First-principles data

orthorhombic ZrTa2NbB4 (zirconium tantalum niobium boride) in Pmm2 by WC → density of states within about 0.2 eV of the Fermi level 0.244 states/eV per atom
tetragonal AgRh2Si (silver rhodium silicide) in P4/mmm by r2SCAN meta-GGA → density 10.09 g/cm³, mean distance to the nearest neighbour 2.556 Å, lattice constant a 2.867 Å, lattice constant c 6.842 Å, mean distance from the Ag site to its 14 nearest neighbours 2.951 Å